| Compound | Symmetry | System | Functional | Result |
|---|---|---|---|---|
| La8Rh5Ag | I-4 | Pd_Rh (site 2 of 2), 1/10 substitution | GGA-PBEsol | substitution energy -0.02 eV |
| ordered HfSe1.5Te0.5 | C2/m | - | r²SCAN+D3(BJ) | density of states N(E) averaged over approximately EF ± 0.4 eV 0.124 states/eV per atom |
| Rb2KNaPb4Sb4 | Cm | - | r²SCAN | theoretical energy band gap 0.47 eV |
| ZrSnS4 | Pmc21 | - | PET-OMAD-S+D3(BJ) (machine-learned potential) | wavenumber of the lowest-lying optical phonon at the Brillouin zone centre (negative if imaginary) 32.47 1/cm |